Calculated properties

Q: What does r2SCAN give for Sc2Pt4ZnSi3 (scandium platinum zinc silicide) (#115)?
A: The width of hyperbolic range is 0.00 eV and the mean interband ε2 from 800 to 2500 nm is 32.

Q: What does r2SCAN give for BaCu2F6 (barium copper fluoride) (#11)?
A: The electron mass (along b) is 11 m_e.